First-principles data

1. wurtzite cadmium selenide: HSEsol theoretical smallest direct gap 1.417 eV; vs measured: band gap = 1.7 eV (hexagonal)